Calculated properties

Compound	Space group	System	Theory	Remark	Surface energy σ [J m⁻²]
ScGeTe4	#36	(0 1 1)-oriented surface	r2SCAN+rVV10	-	0.31
La4Te3	I-43d	(211) surface	DFT (r2SCAN)	-	0.80
Ca4HgSe5	R3m	(0001) surface	DFT (r2SCAN)	may be polar	0.61
LiZn3Ga	#11	(1 0 -3)-oriented surface	DFT (r2SCAN)	perhaps lowered by a distortion	0.73
β-LiAg	#221	(2 1 0)-oriented surface	DFT (r2SCAN)	-	0.78
SnSe2	Fdd2	(131) surface	DFT (r2SCAN)	perhaps lowered by a distortion	0.23
ZrTiAs2	P63mc	(10-11) surface	DFT (r2SCAN)	-	1.30
YHf2N3	#164	(10-11)-oriented surface	DFT (r2SCAN)	-	1.99
Mg2Sn2As3P	#5	(1 0 1)-oriented surface	r2SCAN+rVV10	-	0.83
Ho2Tm2Co3	#166	(0001)-oriented surface	DFT (r2SCAN)	-	0.86
Zr3VFe8	#160	(01-15)-oriented surface	DFT (r2SCAN)	-	2.46
Hf2Ni	#140	(1 0 0)-oriented surface, nonmagnetic calculation	DFT (r2SCAN)	-	2.14